DFT-PBEsol gives Rh4Co [I4/m] a mean density of states in a window of roughly ±0.2 eV centred on EF of 1.353 states/eV per atom, a spin polarisation in the vicinity of the Fermi level of -3.08 %, a polycrystalline shear modulus in the Voigt-Reuss-Hill approximation of 154.5 GPa, a polycrystalline Young's modulus (Hill) of 389.4 GPa, an elastic modulus C11 of 450.1 GPa and an elastic modulus C12 of 166.7 GPa.
DFT-r2SCAN predicts that a (0001)-oriented film of Fe (approximately 8 Å thick) has a mean density of states in a window of roughly ±0.2 eV centred on EF of 1.069 states/eV per atom, a spin polarisation in the vicinity of the Fermi level of -75.05 % and a highest spin magnetic moment among all atomic sites of 2.801 μ_B.
DFT-PBEsol gives the (010) facet of NiAgSe3 [C2/m, no. 12] (11.6 Å thick layer) a mean density of states in a window of roughly ±0.2 eV centred on EF of 0.662 states/eV per atom.
r2SCAN+rVV10 predicts that the (001) facet of AuSn3Sb [P21/c, no. 14] (11.9 Å thick layer) (remark: doubtful) has a mean density of states in a window of roughly ±0.2 eV centred on EF of 0.478 states/eV per atom.
HSE12s+SOC predicts that a 2D sheet of ScTeSe4 [C2/m, no. 12] (1-layer slab) has a mean density of states in a window of roughly ±0.2 eV centred on EF of 0.431 states/eV per atom.
DFT-HSE06 gives the (11-20) facet of Mg2PdAl [P63/mmc, no. 194] (10.9 Å thick layer) a mean density of states in a window of roughly ±0.2 eV centred on EF of 0.416 states/eV per atom.
AM05 predicts that Co5Cu2 [Immm] has a mean density of states in a window of roughly ±0.2 eV centred on EF of 1.111 states/eV per atom, a spin polarisation in the vicinity of the Fermi level of -70.60 % and a highest spin magnetic moment among all atomic sites of 1.591 μ_B.
DFT-r2SCAN gives the (11-20) facet of BaLaTe2 [R-3m, no. 166] (9.3 Å thick layer) a mean density of states in a window of roughly ±0.2 eV centred on EF of 0.551 states/eV per atom.
DFT-PBEsol gives Y3PdCu2 [P4/mmm] a mean density of states in a window of roughly ±0.2 eV centred on EF of 0.734 states/eV per atom.
mTASK gives the (110) facet of Sr2PdAg [Fm-3m, no. 225] (10.6 Å thick layer) a mean density of states in a window of roughly ±0.2 eV centred on EF of 0.510 states/eV per atom.
DFT-PBEsol predicts that the (100) facet of BaAg4Sb2 [P42/mnm, no. 136] (4.2 Å thick layer) has a mean density of states in a window of roughly ±0.2 eV centred on EF of 0.264 states/eV per atom.
DFT-PBEsol predicts that the (11-20) facet of TaCrB4 [P6/mmm, no. 191] (7.6 Å thick layer) has a mean density of states in a window of roughly ±0.2 eV centred on EF of 0.501 states/eV per atom, a spin polarisation in the vicinity of the Fermi level of 22.73 % and a highest spin magnetic moment among all atomic sites of 0.675 μ_B.
HSE12s predicts that a (10-10)-oriented film of Sc3Pt2 (~12 Å thick, outermost Pt replaced by Pd) has a mean density of states in a window of roughly ±0.2 eV centred on EF of 0.575 states/eV per atom.
DFT-r2SCAN predicts that the (001) facet of Au4Cu2Zn3 [C2/m, no. 12] (5.9 Å thick layer) (remark: doubtful: the k-mesh, or the interpolation on it, may be too coarse) has a mean density of states in a window of roughly ±0.2 eV centred on EF of 0.312 states/eV per atom.
DFT-r2SCAN predicts that the (100) facet of LaRhNiSnAs [P4/nmm, no. 129] (6.4 Å thick layer) has a mean density of states in a window of roughly ±0.2 eV centred on EF of 0.854 states/eV per atom.
DFT-r2SCAN gives Sb4Se3Te3 [Immm] a mean density of states in a window of roughly ±0.2 eV centred on EF of 0.485 states/eV per atom.
rev-vdW-DF2 predicts that La2WMoC3 [Cm, no. 8] has a mean density of states in a window of roughly ±0.2 eV centred on EF of 0.381 states/eV per atom.
DFT-PBEsol predicts that the (11-20) surface of ScHfN2 [R-3m] (7.9 Å film) has a mean density of states in a window of roughly ±0.2 eV centred on EF of 0.381 states/eV per atom.
DFT-r2SCAN gives the (001) facet of Nb6Mo5Co [Immm, no. 71] (13.5 Å thick layer) a mean density of states in a window of roughly ±0.2 eV centred on EF of 0.830 states/eV per atom.
DFT-PBEsol predicts that the (010) facet of Ti3Se [Cmcm, no. 63] (9.4 Å thick layer) has a mean density of states in a window of roughly ±0.2 eV centred on EF of 1.174 states/eV per atom.
DFT-HSE06 gives a (100)-oriented film of ScNiSn (approximately 10 Å thick) a mean density of states in a window of roughly ±0.2 eV centred on EF of 0.276 states/eV per atom.
SCAN+rVV10 predicts that the (110) surface of W8Ru [I4/mmm] (13.3 Å film) has a mean density of states in a window of roughly ±0.2 eV centred on EF of 0.830 states/eV per atom.
DFT-HSE06 gives the (110) facet of MnCo2Ga3 [P4/mmm, no. 123] (3.9 Å thick layer) a mean density of states in a window of roughly ±0.2 eV centred on EF of 0.246 states/eV per atom, a spin polarisation in the vicinity of the Fermi level of -19.83 % and a highest spin magnetic moment among all atomic sites of 4.168 μ_B.
r2SCAN+SOC predicts that the (10-10) surface of RhAl2 [P-62m] (12.3 Å film) has a mean density of states in a window of roughly ±0.2 eV centred on EF of 0.408 states/eV per atom.
DFT-r2SCAN gives a (101)-oriented film of Pt3Ga (~9 Å thick, outermost Pt replaced by Co) a mean density of states in a window of roughly ±0.2 eV centred on EF of 0.571 states/eV per atom, a spin polarisation in the vicinity of the Fermi level of -38.60 % and a highest spin magnetic moment among all atomic sites of 2.034 μ_B.
r2SCAN+rVV10 gives the (010) surface of CoNiSi2 [Pmc21] (11.5 Å film) a mean density of states in a window of roughly ±0.2 eV centred on EF of 0.433 states/eV per atom.
DFT-r2SCAN predicts that Hf2ZrIrAu2Al3 [Amm2, no. 38] has a mean density of states in a window of roughly ±0.2 eV centred on EF of 0.465 states/eV per atom.
DFT-HSE06 predicts that Zr4PtGa [I422] has a mean density of states in a window of roughly ±0.2 eV centred on EF of 0.822 states/eV per atom.
HISS predicts that the (100) surface of Au6Sn3Bi [Cmc21] (9.3 Å film) has a mean density of states in a window of roughly ±0.2 eV centred on EF of 0.269 states/eV per atom.
DFT-HSE06 predicts that the (100) facet of SrZn2InGa [I4mm, no. 107] (8.8 Å thick layer) has a mean density of states in a window of roughly ±0.2 eV centred on EF of 0.378 states/eV per atom.
DFT-PBEsol gives the (11-20) surface of Ca4PdAu2Ag [R-3m] (5.0 Å film) a mean density of states in a window of roughly ±0.2 eV centred on EF of 0.512 states/eV per atom.
DFT-r2SCAN gives TbNiAl2 [Cmcm, no. 63] a mean density of states in a window of roughly ±0.2 eV centred on EF of 0.465 states/eV per atom, a spin polarisation in the vicinity of the Fermi level of -34.81 % and a highest spin magnetic moment among all atomic sites of 6.060 μ_B.